Q: What does harmonic transition-state theory on rev-vdW-DF2 give for the reaction SiH2N(C(CH3)(NCH3))(CH3)* → Me-amd* + SiH2* on Sc/Si-terminated ScSi(010) (axes c < a < b) (Me-amd: N,N'-dimethylacetamidinate) (remark: this method missed its lab check on barriers; the program warned about an electronic state)?
A: The log10 of the forward rate constant in s⁻¹ at 200 °C is 12.5, the log10 of the forward rate constant in s⁻¹ at 300 °C is 12.6, the log10 of the forward rate constant in s⁻¹ at 400 °C is 12.7 and the common logarithm of the rate constant of the back reaction in s⁻¹ per site, at 300 °C and unit coverages is 3.7.

Q: What does rev-vdW-DF2 give for the band of the rock of SiH3 bonded to Si (2 modes per cell) at the reacting site after the step Si2H6(g) → Si2H5* + H* (at neighbouring atoms of two dimers in one row (bare Si and bare Ge)) on Si(001)-2×1 surface without adsorbates (slab model with a cell area of 2.4 nm²) (remark: the product may have lower forms)?
A: The ω<sub>harm</sub> (intensity-weighted mean) is 475 cm-1.